Compound & Symmetry & System & Functional & Remark & Result \\
\hline
In-Ga-Zn oxide (amorphous, 3:1:2 metal atomic ratio) & - & O atom (bonded to 2 In and 2 Zn; 2.83 Å from the defect) at interstitial H (charge +1; as a hydroxyl; nearest metals Zn at 2.3 Å, Zn at 2.5 Å, Zn at 2.5 Å, In at 2.6 Å and In at 2.7 Å) & HSE06 on r²SCAN geometries & such values missed their lab check; a learned potential made the glass & quadrupole coupling C_Q of ¹⁷O 3.40 MHz \\
gas-phase reaction Ti(NMe2)3(O2CH) → TiH(NMe2)3 + CO2 & - & - & CCSD(T)//PBE0-D3(BJ) & not checked against measurements & reaction enthalpy at 298 K 165.4 kJ/mol \\
Cl impurity at the Sigma 11 (113) symmetric tilt boundary about [1$\bar{1}$0] in fcc Rh & - & area per solute atom of 0.84 nm² & RPBE & only its sign in r2SCAN was checked against measurements & Rice-Wang change in the work of separation per solute atom (negative if embrittling) (solute left where the cleavage finds it) -4.04 eV \\
the gas-phase dissociation NH2Br → NHBr + H & - & - & B2GP-PLYP-D3(BJ)//ωB97X-D3(BJ) & not checked against measurements & bond dissociation energy at 0 K 3.89 eV \\
pristine Cu(111) & - & reaction [C4H9S]* + Ru(dmbd)(CO)3 → [C4H9S]Ru(dmbd)(CO)2* + CO (Ru(dmbd)(CO)3 = tricarbonyl(2,3-dimethylbutadiene)ruthenium) at a full inhibitor layer of butanethiol (bound by BuSH → C4H9S* + ½ H2; 6.1 per nm²), less one molecule per cell,, supercell area of 1.48 nm² & r²SCAN+rVV10 & a spectator ligand has slipped on or left its metal & Bader charge of the reacting S atom at the transition state -0.47 e; Bader charge of the reacting Ru atom at the transition state 0.77 e; Bader charge of the reacting C atom at the transition state 0.80 e \\
Mo & #229 & decohesion at a (100) layer of interstitial hydrogen atoms, hydrogen sheet concentration 20.14/nm², equivalent to 2 in each primitive planar cell, neutral supercell, split at an interlayer distance of 1.58 Å & r²SCAN & may depend on the slab's thickness; r2SCAN probably overstates the clean faces' magnetism & change in the relaxed work of separation per H atom (its segregation energy from the crystal to the new surface, negative if it embrittles) -0.97 eV; relative change in the relaxed work of separation (from the pure crystal's) -44.7 % \\
2H-WS2 & P63/mmc & Ga on W's site & DD-RSH-CAM & a lower state may be missing; this method missed its lab check on levels & zero phonon line (electron capture at charge 0) 1.15 eV; relaxation energy (electron capture at charge 0) 0.07 eV; emission peak if radiative (electron capture at charge 0) 1.08 eV; emission width at 300 K (electron capture at charge 0) 0.14 eV \\
wurtzite ZnO alloyed with Mg at 16.7% of the cation sites & - & (0001) film, +1% epitaxial strain, one Zn$_{40}$Mg$_8$O$_{48}$ SQS supercell & r²SCAN & not checked against measurements & longitudinal sound speed along c at open circuit 6.43 km/s \\
diamond cubic Si & Fd-3m & Al on Si's site next to S on Si's site, charge 0, spin 1/2, about Cs symmetry, nucleus: Si with 4 Si at 2.35 to 2.36 Å, 3.66 Å from the atom with the most spin & DD-PBE0 on HSE06 geometries & the isotropic part lacks core polarization & isotropic ²⁹Si hyperfine coupling a -18.1 MHz; axial ²⁹Si hyperfine coupling b (A∥ = a + 2b) -1.16 MHz \\
cyclo[C(CH$_3$)CH$_2$CH$_2$CH$_2$CH](ads) on Al$_3$Sc(111), Al/Sc-terminated & - & - & detailed balance with unit sticking on optB88-vdW//rev-vdW-DF2 & the same calculation in rev-vdW-DF2 missed its lab check on binding energies & log10 of the desorption rate constant in s⁻¹ (200 °C) 9.5; log10 of the desorption rate constant in s⁻¹ (300 °C) 10.6; log10 of the desorption rate constant in s⁻¹ (400 °C) 11.5 \\
gas-phase oxidative addition Ru(Me-amd)2(CO) + NH3 → RuH(Me-amd)2(NH2)(CO) & - & Me-amd: N,N'-dimethylacetamidinate & ωB97M-V//ωB97X-D3(BJ) & this method missed its lab check on transition metals' reaction enthalpies; a species has a lower, rearranged form & reaction enthalpy at 298 K 67.3 kJ/mol; Gibbs energy of reaction at 100 °C and 1 bar 131.9 kJ/mol; Gibbs energy of reaction at 200 °C and 1 bar 148.0 kJ/mol; Gibbs energy of reaction at 300 °C and 1 bar 163.7 kJ/mol; Gibbs energy of reaction at 400 °C and 1 bar 179.1 kJ/mol \\
dissociative electron ionisation of isolated Si$_2$H$_5$Cl to SiH$_2$ClSiH$_2$⁺ + H + 2e⁻ (cation rearranged) & - & parent molecule: chlorodisilane & B2GP-PLYP-D3(BJ)//ωB97X-D3(BJ) & not checked against measurements & thermochemical threshold energy at 0 K 10.89 eV \\
CHOH* → COH* + H* step on the Al-terminated γ-TiAl(110) slab & - & - & harmonic transition-state theory on RPBE//rev-vdW-DF2 & - & log10 of the forward rate constant in s⁻¹ (200 °C) 10.8; log10 of the forward rate constant in s⁻¹ (300 °C) 11.2; log10 of the forward rate constant in s⁻¹ (400 °C) 11.5; log10 of the backward rate constant in s⁻¹ (300 °C, per site at unit coverages) 6.0 \\
polar orthorhombic (Pca21) Hf0.5Zr0.5O2 with Ti on 6.25% of the cation sites & - & (111) film at -3% biaxial strain, one quasi-random Hf15Zr15Ti2O64 cell, uniform polarization reversal through the tetragonal structure & r²SCAN & not checked against measurements & switching barrier 25.0 meV per formula unit; energy of the reversed state relative to the start, with the dopants left in place -3.1 meV per formula unit; spontaneous polarization (half the charge switched along c) 57.1 μC/cm² \\
post-reaction complex of the ligand exchange NbBr$_5$ + AlH$_3$ → NbHBr$_4$ + AlH$_2$Br in the gas phase & - & S = 0 & PBE0-D3(BJ)//ωB97X-D3(BJ) & not checked against measurements & enthalpy at 298 K relative to the separated reactants -183.4 kJ/mol \\
bare Al(111) surface & - & surface Al atom (bonded to 9 Al, and to Si of the adsorbate; 0.2 Å above the adsorbate-free surface's top heavy atom) beside reacted SiCl4 (split into Cl3Si (on Al) and Cl (on Al)), adsorption density 0.91 nm⁻² & PBEsol ΔSCF on r²SCAN+rVV10 geometries & its lab check passed, but had no case like this; other products may be lower & core-level Al 2p3/2 binding energy (from the Fermi level, calibrated to one measured line) 72.64 eV; core-level Al 2p3/2 binding-energy shift (relative to the substrate's own line) 0.00 eV \\
In-Ga-Zn oxide (amorphous, 1:1:2 metal atomic ratio) & - & Zn atom (bonded to 4 O at 1.91 to 2.10 Å), quenched, defect-free, sample ID 1 & LAK on r²SCAN geometries & such values missed their lab check; a learned potential made the glass & quadrupole coupling C_Q of ⁶⁷Zn 24.0 MHz \\
pseudomorphic Mo overlayer on single-layer WS$_2$ & - & θ = 1 ML & r²SCAN+rVV10 & - & work function 4.43 eV; shortest distance from the first layer to substrate S 2.31 Å; Bader charge per atom of the first layer 0.54 e; magnitude of the top layer's Hirshfeld spin moment per atom 0.00 μB; top layer's d-band centre relative to the Fermi level -0.40 eV \\
In-Ga-Zn oxide (amorphous, 1:4:1 metal atomic ratio) & - & Ga atom (bonded to 6 O; to 5 O without the defect; 3.87 Å from the defect) at an O vacancy holding one H (charge -1; as H on metal; the missing O was bonded to 1 In and 2 Ga; nearest metals Ga at 1.7 Å, In at 1.8 Å, Ga at 2.3 Å, Ga at 3.2 Å and Ga at 3.3 Å) & HSE06 on r²SCAN geometries & such values missed their lab check; a learned potential made the glass; metals trap two of the electrons, and in HSE06 such forms are almost never as stable as charge +1; the sign means little, as η is near 1 & quadrupole coupling C_Q of ⁷¹Ga -13.4 MHz \\
gas-phase dissociation WCp(CO)2(NO)⁻ → WCp(CO)2 + NO⁻ & - & - & ωB97M-V//ωB97X-D3(BJ) & not checked against measurements; far from the other functionals; a ground state's spin is unsure & dissociation energy at 0 K 4.37 eV \\
Si$_{40}$O$_{40}$N$_{18}$C$_{10}$H$_{14}$ model of amorphous SiOCN with 11 at.% hydrogen & - & one Cl2 molecule, most stable site in a single supercell, center 2.9 Å from the nearest unperturbed host atom, shortest guest–host distance d(Cl–N) = 2.62 Å & PBE0-D3(BJ) on r²SCAN+rVV10 geometries & not checked against measurements; the glass is a bond-switching model; for the intact gas, which may also react with the glass & solution energy (from the free gas, negative if bound) -0.73 eV \\
gas-phase reaction LaBr3 + H2O → LaBr2(OH) + HBr & - & - & CCSD(T)//PBE0-D3(BJ) & not checked against measurements & reaction enthalpy at 298 K 44.7 kJ/mol \\
α-Al$_2$O$_3$ & - & substitutional Cl on the O site complexed with a vacancy on the Al sublattice, q = -1, S = 1/2, approximately C1 symmetry & r²SCAN on HSE06 geometries & - & net spin on all the Al atoms -0.01 electrons; net spin on all the Cl atoms 0.07 electrons; net spin on all the O atoms 0.93 electrons \\
baddeleyite (ZrO$_2$) & - & substitutional Cl on the O site complexed with a vacancy on the O sublattice, charge -2, spin 1/2, on the O site with 4 Zr at a mean 2.21 Å and the O site with 3 Zr at a mean 2.09 Å, about C1 symmetry, nucleus: Zr with 7 O at 2.06 to 2.25 Å, 3.44 Å from the atom with the most spin & PBEsol on HSE06 geometries & not checked against measurements & quadrupole coupling eQVzz/h of ⁹¹Zr -26.7 MHz \\
bare C54-TiSi2(001) & - & N atom (bonded to 2 Si and 2 Ti of the surface) of adsorbed atomic N, coverage 0.64 per nm² & r²SCAN on r²SCAN+rVV10 geometries & the thin slab distorts; the surface is metastable, as it has a lower form & Bader charge of N (ground state) -2.12 e; Bader charge of N (with the core hole, counting its charge) -1.68 e; adsorbate's gain of Bader electrons with the core hole (which overstates the charge transfer) 0.56 \\
low-density amorphous InGaZnO$_4$ (4.75 g/cm³) & - & In atom (bonded to 5 O at 2.06 to 2.37 Å), quenched, defect-free, sample ID 6 & r²SCAN with semicore states & such values missed their lab check, which had only other elements; a learned potential made the glass & quadrupole coupling C_Q of ¹¹⁵In -188 MHz \\
InP (001) (clean, 2x4 mixed-dimer reconstruction) & - & neutral Si atom on In's site, surface supercell of 2.77 nm² & r²SCAN+rVV10 & - & Bader charge of the Si atom (in the top atomic layer) 0.31 e; Bader charge of the Si atom (in the second atomic layer (a fourfold site next to one cation)) 1.35 e; Bader charge of the Si atom (in the second atomic layer (a fourfold site next to two cations)) 0.65 e; Bader charge of the Si atom (in the second atomic layer (a threefold site next to one cation)) 0.78 e; Bader charge of the Si atom (in the fourth atomic layer) 2.01 e; Bader charge of the Si atom (in the sixth atomic layer) 1.97 e \\
pair of neutral Pd and Ir atoms in vacuum & - & state: lowest found, energy reference: free atoms & scalar-relativistic CCSD(T) & not checked against measurements; lacks spin-orbit coupling, which matters here & interaction energy (1.8 Å apart) 3.559 eV; interaction energy (2 Å apart) -0.360 eV; interaction energy (2.2 Å apart) -1.550 eV \\
I substituting for one Si atom in the outermost atomic layer of Si-terminated CoSi$_2$(111) & - & I moves off-site on relaxation & r²SCAN+rVV10 on rescaled rev-vdW-DF2 geometries & the same calculation in rev-vdW-DF2 missed its lab check on pure metals; the thin clean slab is slightly more stable with its upper planes slid & substitution energy (I taken from gaseous HI minus ½ H2, Si returned to solid Si) -0.78 eV; segregation energy (from the like site 6.1 Å deep, negative if this site is favored) -4.59 eV \\
Nb & #229 & substitutional As atom & RPBE + defect scattering theory & - & residual resistivity in the dilute limit 5.26 μΩ cm per at.% \\
gas-phase reaction SiH3(OSiH3) → SiH3 + OSiH3 & - & - & PBE0-D3(BJ) & - & Si-O distance to the leaving ligand in the reactant 1.635 Å; total Wiberg-Mayer bond order to the leaving ligand 0.78; relaxed force constant of the bond that breaks 467 N/m; Bader charge on the leaving ligand in the reactant -0.84 e; electronic dissociation energy to unrelaxed fragments 526 kJ/mol \\
shorted FeCAP made of (001)-oriented Pca21 Hf$_{0.5}$Zr$_{0.5}$O$_2$ and W(110) electrodes & - & 8 cation planes thick, ordered alloy, bcc W strained to fit the film, abrupt single-domain model, polarization counted from cubic fluorite, with 1/2 O removed and 1/2 F added for each outermost cation at its top interface, polarized away from the top interface & PBEsol on r²SCAN+rVV10 geometries & not checked against measurements; includes any change in the interface's reconstruction & energy change from the stoichiometric interface (relative to O2 and F2 at 0 K, uncorrected) 0.63 eV per O replaced \\